First-principles data

Within r2SCAN meta-GGA, a neutral C interstitial in Pt2NiAgCu8 (space group P2/m) (24-atom cell) is found to have a D(E) averaged from about 0.4 eV below to about 0.4 eV above E<sub>F</sub> of 0.307 states/eV per atom.

Within r2SCAN meta-GGA, SrIr (space group Pnma, No. 62) is found to have a D(E) averaged from about 0.4 eV below to about 0.4 eV above E<sub>F</sub> of 0.505 states/eV per atom.